Within PBE, a neutral Pb vacancy in Sr2In2GaPb in P3m1 (24-atom cell, from the pure elements) is found to have a formation energy of 0.68 eV. Within SevenNet-l3i5 (machine-learned potential), a neutral O vacancy (next to 4 Mg and 2 Zn) in ZnMgO$_2$ in #123 (32-atom supercell, elemental reference states) is found to have a formation energy of 5.64 eV. A neutral Nb vacancy (next to 2 Nb, 8 Si and 2 Ti) in Ti$_5$Nb$_3$Si$_8$ in #65 (32-atom supercell, elemental reference states) was studied in r2SCAN, where its formation energy equals 1.83 eV. Within MACE-MPA-0 (machine-learned potential), a neutral Zr-on-Ti antisite in ZrTiSi4 in Amm2 (30-atom cell, from the pure elements) is found to have a formation energy of -0.17 eV. Within SevenNet-0 (machine-learned potential), a neutral Al vacancy (site 1 of 3) in ScAl3O6 in R3 (40-atom cell, from the pure elements) is found to have a formation energy of 11.28 eV. Neutral Se on the S site in Cd$_4$Se$_3$S in #221 (32-atom supercell, elemental reference states) was studied in PET-OMAD-S (machine-learned potential), where its formation energy equals 0.03 eV. A neutral O vacancy (6-fold site) in TiPbBa$_2$O$_6$ in #99 (40-atom supercell, elemental reference states) was studied in PBE, where its formation energy equals 1.79 eV. Within SevenNet-l3i5 (machine-learned potential), a neutral interstitial H atom in monazite-type bismuth(III) arsenate (24-atom supercell, elemental reference states) is found to have a formation energy of 0.00 eV. Neutral antisite Se on the Pb sublattice (next to 3 S and 3 Se) in Pb3SSeTe in P3m1 (24-atom cell, chemical potentials of the pure elements) was studied in PBE (remark: doubtful: it includes the strain energy of another functional's geometry), where its formation energy equals 2.17 eV. A neutral N vacancy (site 4 of 6) in GaAlN2 in P3m1 (48-atom cell, from the pure elements) was studied in PET-OMat-S (machine-learned potential), where its formation energy equals 2.74 eV. Within MACE-MPA-0 (machine-learned potential), a neutral Ti vacancy in FeB-type titanium monosilicide in #62 (32-atom simulation cell, Si-rich chemical potentials) is found to have a formation energy of 1.48 eV. A neutral N vacancy (next to 3 Ti and 3 Zr) in HfZrTiN3 in P3m1 (24-atom cell, from the pure elements) was studied in PBE (remark: doubtful: it includes the strain energy of another functional's geometry), where its formation energy equals 3.00 eV. A neutral Si interstitial in GeSiC$_2$ in #156 (36-atom supercell, elemental reference states) was studied in r2SCAN, where its formation energy equals 10.74 eV. A neutral Sb vacancy in BiSbN$_2$F$_2$ in #15 (24-atom supercell, elemental reference states) was studied in PBE+D3(BJ), where its formation energy equals 7.77 eV. Within PET-OMat-S (machine-learned potential), a neutral Ti vacancy in TiScN$_2$ in #59 (32-atom supercell, elemental reference states) is found to have a formation energy of 4.40 eV. Within r2SCAN, a neutral O vacancy (next to 3 Mg and 3 Zn) in ZnMg$_2$O$_3$ in #11 (24-atom supercell, elemental reference states) is found to have a formation energy of 5.62 eV. Within PBEsol, a neutral La vacancy in LaCuOSe in P4/nmm (32-atom cell, from the pure elements) is found to have a formation energy of 8.63 eV. A neutral O vacancy (site 5 of 5) in MoRe$_3$O$_{12}$ in #123 (32-atom supercell, elemental reference states) was studied in PBE (remark: doubtful), where its formation energy equals 3.35 eV. A neutral interstitial H atom in In (indium) in #225 (27-atom supercell, elemental reference states) was studied in PBE, where its formation energy equals 0.82 eV. Neutral Si on the Co site (site 2 of 2) in Co$_2$VTiSi$_2$ in #31 (24-atom supercell, elemental reference states) was studied in PET-OMat-S (machine-learned potential), where its formation energy equals 0.93 eV. Within LDA, a neutral Se vacancy in GeSe$_2$ (germanium diselenide) in #122 (24-atom simulation cell, Ge-rich chemical potentials) (remark: doubtful: it relaxed to a cell whose proportions differ from the given one's by over 8%) is found to have a formation energy of 1.02 eV. A neutral Si vacancy (next to 3 Ge and 1 Si) in Si$_3$GeSn$_2$ in #156 (24-atom supercell, elemental reference states) was studied in PBEsol, where its formation energy equals 1.63 eV. Neutral As on the Al site (site 2 of 5) in GaAl$_5$As$_2$Sb$_4$ in #5 (36-atom supercell, elemental reference states) was studied in PBE (remark: doubtful: it includes the strain energy of another functional's geometry), where its formation energy equals 1.58 eV. A neutral In-on-Ga antisite in InGaNAs in P3m1 (36-atom cell, from the pure elements) was studied in r2SCAN (remark: doubtful: it includes the strain energy of another functional's geometry), where its formation energy equals -0.32 eV. A neutral Sn-on-Ge antisite in GeSi2C2Sn in Cm (36-atom cell, from the pure elements) was studied in PBEsol, where its formation energy equals 1.26 eV. A neutral S vacancy (site 2 of 2) in β-NaFeO2-type lithium gallium sulfide (32-atom supercell, elemental reference states) was studied in PBEsol+D3(BJ) (remark: doubtful: it includes the strain energy of another functional's geometry), where its formation energy equals 3.17 eV. Within PBEsol, a neutral Ti vacancy in NbTa$_2$TiC$_4$ in #160 (32-atom supercell, elemental reference states) is found to have a formation energy of 6.81 eV. A neutral N interstitial in phenacite-type germanium(IV) nitride (28-atom simulation cell, Ge-rich chemical potentials) was studied in PET-OMat-S (machine-learned potential), where its formation energy equals 4.75 eV. A neutral Ti vacancy in BaTiO3 in Pm (30-atom cell, from the pure elements) was studied in PBEsol, where its formation energy equals 14.70 eV. Within SevenNet-l3i5 (machine-learned potential), a neutral Ni vacancy (site 3 of 3) in Ni$_3$PtSi$_4$ in #6 (32-atom supercell, elemental reference states) is found to have a formation energy of 1.49 eV. Within SCAN, a neutral C interstitial in SnSi4C5 in P3m1 (30-atom cell, from the pure elements) (remark: doubtful: it includes the strain energy of another functional's geometry) is found to have a formation energy of 5.07 eV. A neutral Zn vacancy (site 2 of 2) in Zn$_5$C$_2$Te in #157 (biaxial ε$_∥$ = -2%, (0001) plane in the ordered lattice's basis, cell size 24 atoms, μ$_i$ at pure-element values) was studied in SevenNet-0 (machine-learned potential), where its formation energy equals 1.34 eV.